Computed values

Formula	Symmetry	System	Theory	Remark	Result
lithium niobate-type zinc metagermanate	-	Fe_Ge defect, 1/8 substitution	r2SCAN+rVV10	-	total spin moment m_s of the cell 4 μB; largest single-site spin moment (m_max) 3.443 μB
trigonal MgLaCu2Ga2	#164	(11-20) slab, d_slab = 8.5 Å	SG4	-	D(E) averaged from about 0.2 eV below to about 0.2 eV above E_F 0.742 states/eV per atom
trigonal Ca9Sn3O2	#164	Sr_Ca defect (14-fold site), 1/18 substitution	PBEsol	-	ΔE_sub 0.3 eV
cubic VCr4Al	#216	-	r²SCAN	-	a 6.675 angstrom
tetragonal Mn2Pt10AsP	#139	-	r²SCAN	-	volume 15 A^3/atom
Al3As2Sb	Pm	Be substituting for Al (site 4 of 6), 1 in 12	TASK	-	computed widest gap in the density of states around E_F 1.585 eV; computed energy gap between occupied and unoccupied states 0.000 eV
VCoSi	P63mc	-	r²SCAN	-	D(E) averaged from about 0.4 eV below to about 0.4 eV above E_F 0.473 states/eV per atom
tetragonal Ti4MoRu3	#123	-	PBEsol	-	D(E) averaged from about 0.4 eV below to about 0.4 eV above E_F 0.570 states/eV per atom
ZrTi2Sn2Se10	-	V_Se^0 defect (next to 1 Sn and 2 Ti) in a sheet, 30-atom host supercell	HSEsol	doubtful: the run may have ended in a false, metastable or unconverged electronic or spin state	electron work function 5.2 eV
rhombohedral AuSnSb	#146	Pt_Au defect (site 1 of 3), 1/12 substitution	r²SCAN	-	a 6.839 angstrom; c-axis lattice parameter 16.87 angstrom; average of the 7 shortest interatomic distances from the doping site 2.760 angstrom; volume change per atom -0.648 %
Cs2TaBr3ClI2	Fmm2	-	r²SCAN	-	ΔE_f -1.6 eV per atom
hexagonal Zr5AgSn3	#193	Ga_Sn defect, with 16.7% gallium	r²SCAN	-	a 8.683 angstrom; c-axis lattice parameter 5.907 angstrom; average of the 9 shortest interatomic distances from the doping site 2.992 angstrom; volume change per atom -1.407 %